Simulation summary

Hf4Co3Au intermetallic (No. 6) | DFT-HSE06 | density of states within about 0.2 eV of the Fermi level 0.553 states/eV per atom
hafnium titanium platinum selenide (HfTi2PtSe8) (No. 10) | r2SCAN+rVV10 | volume 22.9 Å³/atom
manganese nickel molybdenum oxide (Mn2NiMoO6) (No. 146), at 4 gigapascals | DFT-r2SCAN (remark: doubtful) | density of states within about 0.2 eV of the Fermi level 0.411 states/eV per atom | largest spin moment on one atom 4.212 μB
GaSbO4 (No. 12), shear strain of +1.5% between the [010] and [001] directions | DFT-PBEsol | energy relative to the unstrained cell 0.414 meV/atom | shear stress 0.663 GPa
GaBPAs (No. 25) | DFT-HSE06 | volume 16.7 Å³/atom
LuClAt2 (No. 160) | r2SCAN+rVV10 | computed smallest direct gap 2.268 eV
scheelite YNbO4, at 1.5 gigapascals | DFT-r2SCAN | change in volume -1.048 %
C26H26S2 (P-1), at 1 GPa | rVV10 | lowest optical phonon at the zone centre (negative if imaginary) 61.63 cm⁻¹
Mg4Zn2S3Te3 (P3m1), on the lattice of Cd4Zn2S3Te3 | PET-OMat-S+D3(BJ) (machine-learned potential) | elastic constant C44 12.78 GPa | Poisson's ratio (Hill average) 0.302 | longitudinal speed of sound in a polycrystal 4.142 km/s | transverse speed of sound in a polycrystal 2.207 km/s | elastic Debye temperature 242.9 K
Ti3TaCo4 (R-3m) | PET-OMat-S (machine-learned potential) | shear modulus (Hill average) 30.26 GPa | Young's modulus (Hill average) 85.63 GPa | elastic constant C11 220.9 GPa | elastic constant C12 113.7 GPa | elastic constant C13 159.5 GPa | elastic constant C33 214.5 GPa
MnCo8Pt2Pd intermetallic (No. 38) | DFT-r2SCAN | density 11.43 g/cm³ | mean distance to the nearest neighbour 2.522 Å | lattice constant a 3.712 Å | lattice constant b 5.155 Å | lattice constant c 15.54 Å | mean distance from the Co site to its 12 nearest neighbours 2.592 Å
nickel gallium phosphide (NiGa2P3) (No. 8) | PET-OMat-S (machine-learned potential) | bulk modulus 80 GPa
MoPd8 intermetallic (No. 139), ε_biax = -1.5% in the (001) plane | MEAM (force field) | energy relative to the unstrained cell 3.626 meV/atom | mean in-plane stress, positive in tension -2.724 GPa
C4H8N2O2Se (No. 2) | DFT (LDA) | computed smallest direct gap 2.441 eV
ordered SnMgTe0.75Se1.25 (No. 35) | DFT (LDA) (remark: doubtful: it includes the strain energy of another functional's geometry) | formation energy -0.63 eV/atom
FePt4Mn4 (I4/mmm) | PET-OMat-S (machine-learned potential) | elastic constant C44 162.4 GPa | Poisson's ratio (Hill average) 0.277 | longitudinal speed of sound in a polycrystal 4.825 km/s | transverse speed of sound in a polycrystal 2.679 km/s | elastic Debye temperature 378.5 K
titanium molybdenum rhenium sulfide (TiMoReS6) (No. 156), at 4 gigapascals | r2SCAN+rVV10 | density of states within about 0.2 eV of the Fermi level 0.322 states/eV per atom | spin polarisation near the Fermi level 56.09 % | largest spin moment on one atom 0.462 μB
calcium indium antimonide (CaIn2Sb) (No. 123), at 3 gigapascals | DFT-HSE06 | volume 25.4 Å³/atom
Cu2Co2In3Sn intermetallic (No. 25) | DFT-r2SCAN | density of states within about 0.2 eV of the Fermi level 0.479 states/eV per atom | spin polarisation near the Fermi level -26.28 % | largest spin moment on one atom 1.519 μB
MnNi10 intermetallic (No. 12) | vdW-DF2 | density of states within about 0.4 eV of the Fermi level 1.463 states/eV per atom | spin polarisation near the Fermi level -30.05 % | largest spin moment on one atom 2.911 μB
Y2PtZn intermetallic (No. 123) | r2SCAN-L | volume 21.9 Å³/atom
trigonal Ge2Sb2Te5, shear strain of +1.5% between the [1-100] and [0001] directions | r2SCAN+rVV10 | energy relative to the unstrained cell 0.528 meV/atom | shear stress 0.349 GPa
zinc nitride (ZnN6) (No. 5) | TPSSh | computed smallest direct gap 4.498 eV | median energy of the optical transitions 6.851 eV
C5FeO5 (No. 15), at 3 gigapascals | DD-r2SCANH | computed smallest direct gap 6.351 eV